First-principles data

| crystal | symmetry | system | functional | result |
|---|---|---|---|---|
| GaAl2P2Sb | I-4m2 | at 1 GPa | r²SCAN | cell length a 4.009 angstrom; c lattice constant 17.07 angstrom; ρ 3.722 g/cc; mean nearest-neighbour distance 2.426 angstrom; shortest Al–neighbor distance in the first coordination shell 2.391 angstrom; largest Al–ligand distance in the first coordination shell 2.594 angstrom |
| Ca₂BiI | R-3m, No. 166 | - | HSE | cell length a 4.701 angstrom; c lattice constant 22.73 angstrom; ρ 4.766 g/cc; mean nearest-neighbour distance 3.229 angstrom |